At the PET-OMat-S+D3(BJ) (machine-learned potential) level, a neutral vacancy on the Al sublattice (site 1 of 2) in indium aluminum nitride InAl$_2$N$_3$ (space group Cmc2$_1$, orthorhombic) (24-atom cell, from the pure elements) shows an E$_f$ of 9.11 eV.

At the PW91 level, a neutral vacancy on the Al sublattice (site 3 of 3) in intermetallic MoAl$_5$ (space group P6$_3$22, hexagonal) (36-atom cell, Al-rich) (remark: doubtful: it includes the strain energy of another functional's geometry) shows an E$_f$ of 1.92 eV.